DFT results

Formula & System & Theory & Remark & Result \\
\hline
an O dangling bond (backed by one Si) with added F near the interface of SiO2 on Si(001) (model 3) & 5.4 Å into the amorphous SiO2 from interface 1 & DFT (r2SCAN) & one site in one model; one charge is only metastable; a lower structure may be missing; the passivant doesn't stay bonded at the defect; the defect moves or rebonds away from this site; the same calculation in HSE06 missed its lab check & ε(0/-1) − E_VBM, Si -0.98 eV; ε(-1/-2) − E_VBM, Si 1.17 eV \\
interstitial H near the HfSiO4/Si(001) interface & 0.1 Å into the Si from interface 2, the lower (001) face of Si against HfSiO4, bonded to 1 O at charge +1, bonded to 1 Si at charge -1 & HISS & one site in one model; its rebonding leaves an atom further out short of a bond; the same calculation in HSE06 missed its lab check & ε(+1/-1) − E_VBM, Si 0.99 eV \\